Calculated properties

| Crystal | Case | Functional | Remark | IR intensity increase ΔI per cell, as one line of the same peak height [km/mol] |
|---|---|---|---|---|
| (11̄02)-oriented α-Al₂O₃ with a hydroxylated surface (4.1 terminal and 4.1 bridging OH sites/nm²) | gain peak (mostly the O-H stretch of hydrogen-bonded OH bonded to three Al; the higher in wavenumber of 2 such) in the infrared difference spectrum (after less before, reacting groups only, field normal to the surface, 20 cm-1 line width) of the step O-H* + HfCl4 → O-HfCl3* + HCl, 1.2 nm² cell | r²SCAN+rVV10 | not checked against measurements; the product may have lower forms | 98 |
| α-cristobalite SiO₂(101) surface with 4.9 single silanol groups per nm² | gain peak (mostly the antisymmetric C-H stretch of CH3 bonded to N; the higher in wavenumber of 2 such) in the infrared difference spectrum (after less before, reacting groups only, field normal to the surface, 20 cm-1 line width) of the step B-O-H* + Hf(NMe2)4 → B-O-Hf(NMe2)3* + HNMe2 (earlier: BCl3 binds at O-H and loses Cl as HCl, then H2O replaces the grafted group's Cl with OH, releasing HCl (twice)), 1.6 nm² cell | r²SCAN+rVV10 | not checked against measurements; the product may have lower forms | 30 |
| clean Si(001)-2×1 | gain peak (mostly the Ge-H stretch of GeH bonded to three Si) in the infrared difference spectrum (after less before, reacting groups only, field normal to the surface, 20 cm-1 line width) of the step H2O(g) → OH* + H* (at the two atoms of one dimer (bare Si and bare Ge)), 2.4 nm² cell | r²SCAN+rVV10 | not checked against measurements; the product may have lower forms | 24 |
| bare Mo(110) surface | gain peak (mostly the antisymmetric deformation of CH3 bonded to C) in the infrared difference spectrum (after less before, reacting groups only, field normal to the surface, 20 cm-1 line width) of the step Ru(dmbd)(CO)3 → Ru(dmbd)(CO)2* + CO* (dmbd = 2,3-dimethylbutadiene), 1.1 nm² cell | r²SCAN+rVV10 | not checked against measurements; the product may have lower forms | 6.8 |
| hydroxylated monoclinic HfO2(-111), with 2.3 terminal OH and 2.3 bridging OH per nm² | gain peak (mostly the O-H stretch of OH bonded to Hf) in the infrared difference spectrum (after less before, reacting groups only, field normal to the surface, 20 cm-1 line width) of the step O-H* + O-Hf(OH)3* → (O)2Hf(OH)2* + H2O (earlier: HfCl4 binds at O-H and loses Cl as HCl, then H2O replaces the grafted group's Cl with OH, releasing HCl (three times)), 1.3 nm² cell | r²SCAN+rVV10 | not checked against measurements; the product may have lower forms | 87 |